First-principles data

Within r²SCAN+rVV10, P6₃/mmc hafnium(10-10)/P6₃/mmc boron nitride (0001) (remark: this method failed a lab check: work of separation) is found to have a work of separation W_sep of 0.647 J m-2.
Within r²SCAN with HSE06 band edges, SiGe(001) with an Er₅Si₃ overlayer (remark: 4f levels left out) is found to have an n-type barrier height of 0.359 eV and a p-type barrier height of 0.675 eV.
P-6m2 gallium selenide (0001)/P6₃mc zinc oxide (0001)B, coincidence cell 2 was studied in r²SCAN+rVV10, where its work of separation W_sep equals 0.588 J m-2 and its shortest film–substrate distance equals 2.41 Å.
Within HSE06 + spin-orbit coupling, InAs0.125P0.875/In0.6875Al0.3125As0.25P0.75 on InP(001) is found to have an electron barrier from InAs₀.₁₂₅P₀.₈₇₅ into In₀.₆₈₇₅Al₀.₃₁₂₅As₀.₂₅P₀.₇₅ of 0.359 eV, a hole barrier from InAs₀.₁₂₅P₀.₈₇₅ into In₀.₆₈₇₅Al₀.₃₁₂₅As₀.₂₅P₀.₇₅ of 0.0507 eV, a calculated E_g(InAs₀.₁₂₅P₀.₈₇₅) of 1.23 eV and a calculated E_g(In₀.₆₈₇₅Al₀.₃₁₂₅As₀.₂₅P₀.₇₅) of 1.64 eV.
Within r²SCAN+rVV10 with HSE06 band edges, the P6₂22 niobium digermanide (10-10)/P4mm barium titanate (110) contact (remark: this method failed a lab check: a barrier's change between two metals on one substrate) is found to have an n-type barrier height of 0.0303 eV and a p-type barrier height of 3.25 eV.
Within r²SCAN+rVV10 with HSE06 band edges, a Pbcn bismuth vanadate (010)/Fm-3m praseodymium nitride (100) heterostructure (remark: 4f levels left out) is found to have a hole barrier from BiVO₄ into PrN of -3.11 eV and an electron barrier from PrN into BiVO₄ of 0.0244 eV.
Within r²SCAN+rVV10, Pm-3m HoRh(110)/F-43m zinc sulfide (110) (remark: this method failed a lab check: work of separation) is found to have a work of separation W_sep of 1.66 J m-2.
Within r²SCAN+rVV10, P6₃/mmc carbon(0001)/F-43m zinc sulfide (110) is found to have a shortest film–substrate distance of 3.35 Å and an interface dipole potential step ΔV of -0.242 eV.